InGaZnO4 (amorphous, quench rate = 3 K/ps), Zn atom (bonded to 4 O; 3.80 Å from the defect) at an O vacancy (charge +2; the missing O was bonded to 2 In, 1 Ga and 1 Zn; nearest metals In at 2.4 Å, In at 2.5 Å, Zn at 2.5 Å, Ga at 2.9 Å and Ga at 3.4 Å) by DFT-r2SCAN (remark: such values missed their lab check; a learned potential made the glass) -> C_Q(⁶⁷Zn) 19.5 MHz, quadrupolar asymmetry parameter ηQ 0.02